formula	space group	system	method	result
CoPtCuAl5(110) slab	P4mm	8.0 Å film	r2SCAN meta-GGA	average distance from each atom to its closest neighbor 2.547 Å; film thickness (nucleus to nucleus) 6.426 Å; min. internuclear distance 2.412 Å
Zr4NiS8(100) slab	C2/m	4.2 Å film	DFT (PBEsol)	average distance from each atom to its closest neighbor 2.310 Å; film thickness (nucleus to nucleus) 3.833 Å; min. internuclear distance 2.138 Å
V2Ni13	P-1	(010) surface, 11.4 Å film	r2SCAN meta-GGA	average distance from each atom to its closest neighbor 2.398 Å; film thickness (nucleus to nucleus) 10.86 Å; min. internuclear distance 2.331 Å
CaIr2SiGe(100) slab	P4/nmm	4.1 Å film	r2SCAN meta-GGA	average distance from each atom to its closest neighbor 2.469 Å; film thickness (nucleus to nucleus) 2.181 Å; min. internuclear distance 2.328 Å
HfZrSnSe6	R3	freestanding sheet, 2 layers	HSE06+D3	average distance from each atom to its closest neighbor 2.676 Å; thickness t measured between outermost atomic centres 9.566 Å; average spacing between adjacent layers 6.428 Å
HgZnS2(11-20) slab	R3m	5.9 Å film	HSE06 hybrid DFT	average distance from each atom to its closest neighbor 2.338 Å; film thickness (nucleus to nucleus) 4.463 Å; min. internuclear distance 2.275 Å
Ir3Ni(110) slab	Pmmm	4.4 Å film	r2SCAN meta-GGA	average distance from each atom to its closest neighbor 2.585 Å; film thickness (nucleus to nucleus) 2.160 Å; min. internuclear distance 2.568 Å
CaMg2AsSb(11-20) slab	P3m1	13.5 Å film	HSE06 hybrid DFT	average distance from each atom to its closest neighbor 2.760 Å; film thickness (nucleus to nucleus) 11.90 Å; min. internuclear distance 2.608 Å
KGdS2(11-20) slab	R-3m	8.1 Å film	DFT (PBEsol)	average distance from each atom to its closest neighbor 2.754 Å; film thickness (nucleus to nucleus) 6.300 Å; min. internuclear distance 2.591 Å
La4GeSb	-	(001)-oriented film, about 9 Å thick (on the ordered crystal's own axes), with As for the outermost Sb	DFT (PBEsol)	average distance from each atom to its closest neighbor 3.001 Å; thickness t measured between outermost atomic centres 6.611 Å; nearest-neighbor distance between a substituted site and the rest of the film 2.919 Å
Ti5In(10-10) slab	P-62m	17.5 Å film	r2SCAN meta-GGA	average distance from each atom to its closest neighbor 2.821 Å; film thickness (nucleus to nucleus) 15.91 Å; min. internuclear distance 2.717 Å
Ni2AgCu5(110) slab	Pmm2	8.3 Å film	r2SCAN meta-GGA	average distance from each atom to its closest neighbor 2.479 Å; film thickness (nucleus to nucleus) 6.728 Å; min. internuclear distance 2.435 Å
In4AlAs5(100) slab	I-4	9.5 Å film	r2SCAN meta-GGA	average distance from each atom to its closest neighbor 2.610 Å; film thickness (nucleus to nucleus) 8.373 Å; min. internuclear distance 2.480 Å
MgZn2WN4	I-42m	(100) surface, 7.0 Å film	HSE06 hybrid DFT	average distance from each atom to its closest neighbor 1.880 Å; film thickness (nucleus to nucleus) 6.913 Å; min. internuclear distance 1.798 Å
TaNi2Al5(100) slab	I4/mmm	5.9 Å film	r2SCAN meta-GGA	average distance from each atom to its closest neighbor 2.464 Å; film thickness (nucleus to nucleus) 4.185 Å; min. internuclear distance 2.316 Å
MgTaIr2(110) slab	P4/mmm	4.2 Å film	r2SCAN meta-GGA	average distance from each atom to its closest neighbor 2.657 Å; film thickness (nucleus to nucleus) 2.263 Å; min. internuclear distance 2.589 Å
Lu2Te3	Fddd	(100) surface, 8.4 Å film	HSE06 hybrid DFT	average distance from each atom to its closest neighbor 2.880 Å; film thickness (nucleus to nucleus) 7.486 Å; min. internuclear distance 2.795 Å
TaNbW2	P4/mmm	(110) surface, 11.3 Å film	r2SCAN meta-GGA	average distance from each atom to its closest neighbor 2.751 Å; film thickness (nucleus to nucleus) 9.123 Å; min. internuclear distance 2.729 Å
Ti4RhPd(101) slab	P4/mmm	11.6 Å film	r2SCAN meta-GGA	average distance from each atom to its closest neighbor 2.630 Å; film thickness (nucleus to nucleus) 10.60 Å; min. internuclear distance 2.462 Å
TiNb2Mo4Al(10-10) slab	R-3m	5.2 Å film	r2SCAN meta-GGA	average distance from each atom to its closest neighbor 2.519 Å; film thickness (nucleus to nucleus) 4.160 Å; min. internuclear distance 2.379 Å
Ti2RhC(11-20) slab	R-3m	4.4 Å film	r2SCAN meta-GGA	average distance from each atom to its closest neighbor 2.183 Å; film thickness (nucleus to nucleus) 3.017 Å; min. internuclear distance 2.025 Å
BaIn2Ga2(100) slab	I4/mmm	4.7 Å film	r2SCAN meta-GGA	average distance from each atom to its closest neighbor 2.875 Å; film thickness (nucleus to nucleus) 2.765 Å; min. internuclear distance 2.581 Å
Pd7Ag2	-	(10-11)-oriented film, about 11 Å thick ({311} on the underlying cubic axes), with Li for the outermost Ag	DFT (PBEsol)	average distance from each atom to its closest neighbor 2.678 Å; thickness t measured between outermost atomic centres 9.411 Å; nearest-neighbor distance between a substituted site and the rest of the film 2.727 Å
LaHfRh2	P4/mmm	(110) surface, 9.2 Å film	r2SCAN meta-GGA	average distance from each atom to its closest neighbor 2.761 Å; film thickness (nucleus to nucleus) 8.007 Å; min. internuclear distance 2.648 Å
Fe2RhAu(100) slab	I4/mmm	5.7 Å film	DFT (PBEsol)	average distance from each atom to its closest neighbor 2.603 Å; film thickness (nucleus to nucleus) 3.868 Å; min. internuclear distance 2.567 Å
Hf2SnSe6	C2/m	freestanding sheet, 2 layers	HSE06+D3	average distance from each atom to its closest neighbor 2.644 Å; thickness t measured between outermost atomic centres 9.712 Å; average spacing between adjacent layers 6.421 Å
BaAg2GaSn(100) slab	P4/nmm	7.1 Å film	r2SCAN meta-GGA	average distance from each atom to its closest neighbor 2.821 Å; film thickness (nucleus to nucleus) 5.230 Å; min. internuclear distance 2.534 Å
Hg4ZnS5(100) slab	I-4m2	6.1 Å film	DFT (PBEsol)	average distance from each atom to its closest neighbor 2.435 Å; film thickness (nucleus to nucleus) 4.452 Å; min. internuclear distance 2.293 Å
RuAs3	P-1	(001) surface, 19.3 Å film	r2SCAN meta-GGA	average distance from each atom to its closest neighbor 2.405 Å; film thickness (nucleus to nucleus) 18.80 Å; min. internuclear distance 2.334 Å
YCr6Ge6(10-11) slab	P6/mmm	11.6 Å film	r2SCAN meta-GGA	average distance from each atom to its closest neighbor 2.477 Å; film thickness (nucleus to nucleus) 10.68 Å; min. internuclear distance 2.295 Å
HfTa2SnSe8	P2/m	sheet, 2 layers	r2SCAN+D3(BJ)	average distance from each atom to its closest neighbor 2.594 Å; thickness t measured between outermost atomic centres 9.380 Å; average spacing between adjacent layers 6.155 Å
Hg4ZnSe2Te3(11-20) slab	R3m	4.4 Å film	r2SCAN meta-GGA	average distance from each atom to its closest neighbor 2.623 Å; film thickness (nucleus to nucleus) 3.030 Å; min. internuclear distance 2.378 Å